HSE run on wurtzite GaN, Mn atom occupying a Ga lattice site, charge 0, spin 2, about C3v symmetry finished: net spin on all the Ga atoms = 0.10 electrons, net spin on all the Mn atoms = 3.81 electrons, net spin on all the N atoms = 0.09 electrons
PBEsol on HSE06 geometries run on InGaZnO4 (space group P2/m, No. 10), Rh atom occupying a Ga lattice site, Ga and Zn ordered in rows, charge +1, spin 1/2, about Cs symmetry finished: net spin on all the Ga atoms = 0.03 electrons, net spin on all the In atoms = 0.00 electrons, net spin on all the O atoms = 0.38 electrons, net spin on all the Rh atoms = 0.57 electrons, net spin on all the Zn atoms = 0.02 electrons
PBEsol on HSE06 geometries run on β-Ga2O3 (space group C2/m), Ge on Ga's site next to a vacancy of Ga, charge -1, spin 1/2, on the Ga site with 4 O at a mean 1.84 Å and the Ga site with 4 O at a mean 1.84 Å, about Cs symmetry (remark: this charge is never the stable one) finished: net spin on all the Ga atoms = -0.01 electrons, net spin on all the Ge atoms = 0.00 electrons, net spin on all the O atoms = 1.01 electrons